With r2SCAN, we obtain for ordered Si<sub>0.5</sub>Ge<sub>0.25</sub>Sn<sub>0.25</sub> [R3m] (+2.4% biaxial strain in the (0001) plane, other dimensions held) (remark: doubtful: the gap is so narrow that the bands may be crossed or inverted) a theoretical smallest direct gap of 0.048 eV.
Calculations on HfSnO<sub>4</sub> [C2/m] with HSE06+D3(BJ) yield a theoretical smallest direct gap of 4.236 eV.
With r2SCAN, we obtain for HfSe<sub>3</sub> [P2<sub>1</sub>/m] (+1.5% shear strain between [100] and [010]) a theoretical smallest direct gap of 0.830 eV.
With HSE06, we obtain for Cd<sub>2</sub>HgSnS<sub>4</sub> [Pmm2] a theoretical smallest direct gap of 1.830 eV.
With PBE0, we obtain for In<sub>3</sub>P<sub>2</sub>Sb [I-4m2] a theoretical smallest direct gap of 1.211 eV.
Calculations on ordered Sc<sub>0.5</sub>In<sub>0.25</sub>Al<sub>0.25</sub>N [R3m] (+2.25% biaxial strain in the (0001) plane) with r2SCAN yield a theoretical smallest direct gap of 2.176 eV.
Calculations on SnGeO4 [I-4m2] with GW (G₀W₀@r2SCAN) yield a theoretical smallest direct gap of 4.194 eV.
Calculations on SrYScTe<sub>4</sub> [P2/m] (+2.4% biaxial strain in the (001) plane) with GW (G₀W₀@r2SCAN) yield a theoretical smallest direct gap of 1.874 eV.
Calculations on SiTe<sub>2</sub> [I-42d] (+0.8% uniaxial strain along [001]) with PBEsol yield a theoretical smallest direct gap of 1.259 eV.
With HSE06, we obtain for ordered Ge<sub>0.5</sub>Si<sub>0.5</sub>C [P-4m2] (at 10 GPa) a theoretical smallest direct gap of 2.678 eV.
Calculations on Au6As2O6SeS [R3] with HSE06 yield a theoretical smallest direct gap of 2.059 eV and a directional harmonic mean hole mass ⟨1/m<sub>h</sub>*⟩⁻¹ of 0.928 m_0.
Calculations on MgCd3SeTe3 [R3m] (+2.4% shear strain between [11-20] and [0001]) with PBE0 yield a theoretical smallest direct gap of 2.300 eV.
Calculations on Ca<sub>4</sub>Nb<sub>2</sub>Se<sub>9</sub> [P6<sub>3</sub>/m] with HSE06 yield a theoretical smallest direct gap of 1.934 eV.
With SCAN, we obtain for Ag2PbSiS2Se2 [Fmm2] a theoretical smallest direct gap of 1.235 eV.
Calculations on Rb<sub>2</sub>BaThS<sub>4</sub> [P2/m] (on the lattice of Rb2BaThSe4) with HSE06 yield a theoretical smallest direct gap of 3.368 eV.
With HSE12, we obtain for In<sub>2</sub>AlAs<sub>3</sub> [C222<sub>1</sub>] (on the lattice of In2AlP3) a theoretical smallest direct gap of 2.111 eV.